First-principles data

When a carbon–magnesium defect pair ($\mathrm{C_{O}}$–$\mathrm{Mg_{Hf}}$) in baddeleyite-type HfO$_{2}$ is calculated with HSE06 (remark: the host may rearrange around C_O–Mg_Hf(+4); C_O–Mg_Hf(+4) may not be converged), the total magnetization for charge state q = +4 is 0 Bohr magnetons.